First-principles data

* Ca6Cu2PdAu3 (Cmmm): DFT-r2SCAN bulk elastic modulus 51 GPa
* FeCo5 (Cmmm), (010) surface, 21.0 Å film: HISS density of states within about 0.2 eV of the Fermi energy 0.229 states/eV per atom, spin polarisation of the electronic states near the Fermi level -15.60 %, maximum local spin moment 3.486 μ_B